GGA-PBEsol predicts that SnGeSi4O12 (#5) (remark: doubtful: it includes the strain energy of another functional's geometry) has a ΔE_mix vs. C2 GeSi2O6 and C2 SnSi2O6 of 3.773 meV atom⁻¹.